Stillinger-Weber (force field) run on Zn4Hg2SeSTe4 (C2) finished: minimum optical phonon frequency ω_min at the Γ point (imaginary modes negative) = 50.72 cm⁻¹
Stillinger-Weber (force field) run on HgZnSTe (P-4m2) finished: minimum optical phonon frequency ω_min at the Γ point (imaginary modes negative) = 46.08 cm⁻¹
PBEsol run on antiperovskite Ti3InN, uniaxially strained by +2.25% along [110] finished: minimum optical phonon frequency ω_min at the Γ point (imaginary modes negative) = 152.3 cm⁻¹
PET-OMat-S (machine-learned potential) run on Ti6NiZn (Pm-3) finished: minimum optical phonon frequency ω_min at the Γ point (imaginary modes negative) = 138.4 cm⁻¹